Calculated properties

At the LDA level, MgGa2Se4 in P-42m shows an average volume per atom of 24 Å^3/atom.
At the LDA (VWN) level, C40 NbSi2 in P6422 shows a density of states within about 0.2 eV of the Fermi energy of 0.380 states/eV per atom.